DFT results

ZnInGaO4 in R3m, Sn on In's site, ordered model, charge +1, no free-carrier scattering, 1e20 defects/cm³, 300 K, relaxation-time approximation
functional: HSE06 (partly with r²SCAN force constants) + T-matrix and Boltzmann transport
remark: the same calculation in r2SCAN missed its lab check on dopants that give free carriers; the defect's scattering is probably a little low; the real, disordered material conducts heat much less well
Λ_ph at 50% cumulative κ_ph: 150 nm